Pt diffusion by exchange with a vacancy in AlCTa$_2$ (space group P6$_3$/mmc) (Al-site substitutional–vacancy pair, vacancy also on the Al site) was studied in r2SCAN, where its Pt magnetic moment at the saddle point equals 0 Bohr magnetons, its relaxation volume at the saddle point equals 3.4 Å³, its shortest Pt-Al interatomic distance at the saddle point equals 2.76 Å and its shortest Pt-Ta interatomic distance at the saddle point equals 2.80 Å.